First-principles data

## RbRhIO6 (space group P312)
r2SCAN meta-GGA results
m_n* parallel to the (001) plane: 4.2 m₀

## diamminemagnesium chloride (space group Imma)
r2SCAN+rVV10 results
electron effective mass along the c axis: 0.41 m₀
electron mass parallel to the b-axis: 0.42 m₀
electron effective mass along [100]: 0.43 m₀

## K3Mo2Br9 (space group P63/m)
r2SCAN+U+rVV10 results
m_n* parallel to the (001) plane: 2.0 m₀
electron effective mass along the c axis: 8.6 m₀

## C₉H₁₄Cl₃HgN (space group Ama2)
r2SCAN+rVV10 results
electron effective mass along [100]: 1.1 m₀
electron mass parallel to the b-axis: 2.5 m₀
electron effective mass along the c axis: 2.9 m₀

## NaAg2HCl4 (space group Fmm2)
r2SCAN meta-GGA results
electron effective mass along the c axis: 0.30 m₀
electron effective mass along [100]: 0.33 m₀
electron mass parallel to the b-axis: 0.43 m₀

## RaVN₂ (space group Cmce)
r2SCAN meta-GGA results
electron effective mass along [100]: 0.98 m₀
electron effective mass along the c axis: 3.0 m₀
electron mass parallel to the b-axis: 8.2 m₀

## C₁₆H₂₆N₂O₇ (space group P1)
r2SCAN+rVV10 results
conduction-band effective mass 2° off the bc-plane normal: 9.3 m₀
electron effective mass at 2° from the b axis: 43 m₀

## C18H15Cl3O2 (space group P-1)
r2SCAN+rVV10 results
electron effective mass at 13° from the b axis: 2.4 m₀
effective mass of electrons at an angle of 23° to [011]: 7.2 m₀

## InCrSe₃ (space group Cmc2₁)
r2SCAN+rVV10 results
electron effective mass along [100]: 5.0 m₀
electron effective mass along the c axis: 20 m₀
electron mass parallel to the b-axis: 20 m₀

## C₁₃H₁₀BF₂N₃ (space group Cc)
r2SCAN+rVV10 results
electron mass parallel to the b-axis: 2.0 m₀
electron effective mass along the c axis: 3.5 m₀
effective electron mass along a*: 46 m₀

## NaInPu₂Cl₈ (space group P2/m)
r2SCAN+rVV10 results
electron mass parallel to the b-axis: 33 m₀

## RbUBr₅ (space group C2/c)
r2SCAN+U results
electron effective mass along [100]: 19 m₀
electron mass parallel to the b-axis: 41 m₀